First-principles data

Compound	System	Method	Remark	Free energy of the pre-reaction complex with respect to the isolated reactants at 25 °C [kJ/mol]	Gibbs free energy change at 25 °C from the separated reactants to transition state 1 (Mo-O bond-forming step) [kJ/mol]	Relative free energy ΔG of IM1 at 25 °C (bond still intact, new ligand other than water at the metal centre, separated reactants taken as zero) [kJ/mol]	Relative free energy of the bond-intact second intermediate bearing a new non-aqua ligand on the metal (25 °C, sum of isolated reactants set to zero) [kJ/mol]	G_rel of the 3rd TS (Mo-O bond-breaking step, T = 25 °C, zero at isolated reactants) [kJ/mol]	Product-complex free energy at 25 °C, referenced to the free reactants [kJ/mol]
aqueous oxalic acid attack breaking the Mo-O bond of MoO2(OH)-OMoO2OH (MoO3 cluster model)	with 3 extra explicit water molecules and 1 M etchant, route where the new group first attaches to the metal	r2SCAN-D4/SMD//B3LYP-D4	this method missed its lab check; includes the metal's uptake of water; the metal may hold too few waters; forms with a further bridge, which can be much lower, were left out	6.3	21.6	-18.1	-32.1	2.3	-14.1